formula  case  theory  remark  result
amorphous In-Ga-Zn oxide (In:Ga:Zn = 1:2:1)  Ga atom (bonded to 4 O at 1.82 to 1.91 Å) (the lower in coupling of 2 such), defect-free, quenched sample 1  LAK on r2SCAN geometries  such values missed their lab check; a learned potential made the glass  quadrupole coupling C_Q of ⁷¹Ga 21.4 MHz
Mo(110) (clean surface)  reaction [C4H9S]* + TaCl5 → Cl* + [C4H9S]TaCl4* at a full inhibitor layer of butanethiol (bound by BuSH → C4H9S* + ½ H2; 5.9 per nm²), less one molecule per cell,, supercell area of 1.54 nm²  r2SCAN+rVV10  -  reacting Ta-S distance at the transition state 2.47 Å; reacting Ta-Cl distance at the transition state 2.91 Å; reacting Cl-Mo distance at the transition state 3.41 Å; reacting S-Mo distance at the transition state 3.71 Å